Computed values

crystal  space group  system  theory  density of states within about 0.4 eV of the Fermi energy [states/eV per atom]
intermetallic Y$_{3}$Ru$_{2}$Al$_{9}$  Immm  neutral vacant aluminum site (VAl) (9-fold site), supercell of 42 atoms  PBEsol  0.476
SrLaIr2Ga2  P-3m1  -  vdW-DF  0.584
strontium bismuth telluride (Sr$_{4}$BiTe$_{3}$)  Pm$\bar{3}$m  sulfur substituting for tellurium (STe), 1 out of 12  HSE06  0.440
Sr2Cu4GeAs3  P-4m2  -  HSE06  0.250
magnesium rhodium gallium boride (Mg$_{2}$Rh$_{5}$GaB$_{2}$)  P4/mbm  -  LDA (VWN)  0.290
Zr$_{3}$CAs  Cmcm  -  HISS  0.314
lanthanum indium germanide (La$_{2}$InGe$_{2}$)  P4/mbm  -  LDA  0.489
Ag$_{2}$InSe$_{2}$S  Cc  -  HISS  0.452